PBE predicts that tetragonal IrO$_{2}$ in P4$_{2}$/mnm ((110) biaxial strain, ε = +1.5%) has a density of states within about 0.2 eV of the Fermi energy of 0.516 states/eV per atom, a strain-induced change in total energy of 9.724 meV/atom and an average in-plane stress (tensile positive) of 9.275 GPa.
PBE+D3(BJ) gives trigonal NbVHfS$_{6}$ in P3m1 a density of states within about 0.2 eV of the Fermi energy of 0.385 states/eV per atom, a spin polarization near the Fermi level of 33.68 % and a highest spin moment of any atom of 1.081 μ_B.
r2SCAN gives Pd5CaSe in P4/mmm a density of states within about 0.2 eV of the Fermi energy of 0.355 states/eV per atom.
TPSS gives orthorhombic CuCo in Cmmm a density of states within about 0.2 eV of the Fermi energy of 0.817 states/eV per atom, an average electron speed at the Fermi level of 3.893 10⁵ m/s, a spin polarization near the Fermi level of -61.51 % and a highest spin moment of any atom of 1.653 μ_B.
PBEsol predicts that tetragonal MoBaO$_{2}$S in P4/mmm has a density of states within about 0.2 eV of the Fermi energy of 0.449 states/eV per atom.
PBEsol gives CoCu3 in Cmmm (-1.5% biaxial strain in the (001) plane) (remark: doubtful: the average over energy may be far from the value at the Fermi level itself, and can even change the other way) a density of states within about 0.2 eV of the Fermi energy of 0.699 states/eV per atom and a spin polarization near the Fermi level of -50.30 %.
PBEsol gives orthorhombic Zn$_{2}$Ba in Imma a density of states within about 0.2 eV of the Fermi energy of 0.677 states/eV per atom.
optB86b-vdW gives Au2AgIn in Amm2 a density of states within about 0.2 eV of the Fermi energy of 0.320 states/eV per atom.
PBE predicts that hexagonal MoW$_{2}$C$_{3}$ in P-6m2 has a density of states within about 0.2 eV of the Fermi energy of 0.177 states/eV per atom.
PBE predicts that tetragonal ordered Ta$_{0.5}$Nb$_{0.5}$Co$_{3}$ in P4/mmm (+1.5% uniaxial strain parallel to [001]) has a density of states within about 0.2 eV of the Fermi energy of 0.938 states/eV per atom.
PBE gives YRh2Si2 in I4/mmm a density of states within about 0.2 eV of the Fermi energy of 0.462 states/eV per atom.
PBE+D3(BJ) predicts that hexagonal BiInCu$_{4}$ in P-6m2 (under 12 GPa pressure) has a density of states within about 0.2 eV of the Fermi energy of 0.305 states/eV per atom.
PBEsol gives trigonal ZnCuAsF in P3m1 (under 6 GPa pressure) a density of states within about 0.2 eV of the Fermi energy of 0.293 states/eV per atom and an average electron speed at the Fermi level of 6.349 10⁵ m/s.
PBEsol predicts that TiGeSi in F222 (-0.5% biaxial strain in the (001) plane) has a density of states within about 0.2 eV of the Fermi energy of 0.363 states/eV per atom, a strain-induced change in total energy of 0.783 meV/atom and an average in-plane stress (tensile positive) of -1.484 GPa.
r2SCAN predicts that Al2NP in R-3m has a density of states within about 0.2 eV of the Fermi energy of 0.178 states/eV per atom and an average electron speed at the Fermi level of 8.433 10⁵ m/s.
optB88-vdW predicts that hexagonal ReSSe in P6$_{3}$mc has a density of states within about 0.2 eV of the Fermi energy of 0.727 states/eV per atom.